Computed values

With r²SCAN+rVV10, we obtain for Sm<sub>3</sub>RuGa<sub>3</sub> (space group Cmcm) a formation enthalpy of -0.60 eV atom⁻¹. With r²SCANh, we obtain for Bi16Sc15InO48 (space group R3) a volume of 13.8 A^3/atom. Calculations on the (021) surface of Fe5Pt6Al (space group Cmmm) with r2SCAN yield a surface formation energy of 2.13 J m-2. Calculations on Ca<sub>3</sub>Ga<sub>2</sub>O<sub>6</sub> (space group Pmc2<sub>1</sub>) with r2SCAN yield a net spin moment of 0.00 μ_B/atom.